First-principles data

AgIn$_{3}$As$_{2}$Se$_{2}$ (space group P$\bar{4}$m2) was studied in WC, where its theoretical band gap equals 0.00 eV.